Crystal & Case & Theory & Remark & Result \\
\hline
α-cristobalite SiO2(101) with 4.9 single silanols per nm² & reaction O-AlMeCl* + OH → O-AlCl(OH)* + Me (ligand's substitution by a radical; following O-H* + AlMe2Cl → O-AlMeCl* + CH4; the grafted Al is bonded to one O and one OH of the surface), 1.63 nm² cell & transition-state theory on ωB97M-V//r2SCAN+rVV10 with a CCSD(T) cluster correction & not checked against measurements; a barrierless path may exist; the saddle may be that of another motion; the surface has already gained unpaired spins & log10 k (s⁻¹) for barrier crossing from the adsorbed state, 100 °C 7.4; log10 k (s⁻¹) for barrier crossing from the adsorbed state, 200 °C 8.2; log10 k (s⁻¹) for barrier crossing from the adsorbed state, 300 °C 8.7; log10 k (s⁻¹) for barrier crossing from the adsorbed state, 400 °C 9.0 \\
β-Si₃N₄ (0001) surface with NH₂ and NH densities of 6.0 and 6.0 nm⁻², respectively & reaction Fe(CO)5 → Fe(CO)4* + CO (neutral ligand's displacement), 1.50 nm² surface cell & transition-state theory on rev-vdW-DF2//r2SCAN+rVV10 & not checked against measurements & log10 k (s⁻¹) for barrier crossing from the adsorbed state, 300 °C 0.2; log10 k (s⁻¹) for barrier crossing from the adsorbed state, 400 °C 2.2 \\